the reactant complex of the gas-phase ligand exchange CuI + SiCl4 → CuCl + SiCl3I, singlet
functional: ωB97M-V//ωB97X-D3(BJ)
remark: not checked against measurements
enthalpy at 298 K relative to the separated reactants: -62.0 kJ/mol

product complex of the gas-phase reaction Hf(CH3O)(MeCp)2(CH3) + HOSiH2OSiH2OH → Hf(OSiH2OSiH2OH)(MeCp)2(CH3) + CH3OH, singlet; path: proton relay through the neighboring OH; second reactant: a molecular model of a pair of neighbouring silanols; surface modeled: silica
functional: PBE0-D3(BJ)//ωB97X-D3(BJ)
remark: not checked against measurements
enthalpy at 298 K relative to the separated reactants: -72.2 kJ/mol